DFT results

r²SCAN on HSE06 geometries run on bixbyite In2O3 (space group Ia-3), vacancy of In next to a vacancy of O, charge 0, spin 1/2, on the In site with 6 O at a mean 2.19 Å, about C1 symmetry (remark: this charge is never the stable one) finished: integrated spin density summed over all In sites = -0.02 electrons, integrated spin density summed over all O sites = 1.02 electrons
hybrid DFT (HSE06) run on zinc-blende InP (space group F-43m, #216), missing indium atom (VIn), Q = 0, S = 1/2, point group ~Cs (remark: a lower, rearranged state exists; the state is in doubt) finished: integrated spin density summed over all In sites = 0.64 electrons, integrated spin density summed over all P sites = 0.36 electrons
r²SCAN on HSE06 geometries run on wurtzite ZnO (space group P63mc), In on Zn's site next to a vacancy of Zn, charge 0, spin 1/2, about C1 symmetry finished: integrated spin density summed over all In sites = 0.00 electrons, integrated spin density summed over all O sites = 0.92 electrons, integrated spin density summed over all Zn sites = 0.08 electrons
r²SCAN on HSE06 geometries run on diamond cubic Si, vacancy–indium defect pair (VSi–InSi), defect charge 0, spin quantum number 1/2, local symmetry approx. C2h (remark: sensitive to the k-mesh) finished: integrated spin density summed over all In sites = -0.01 electrons, integrated spin density summed over all Si sites = 1.01 electrons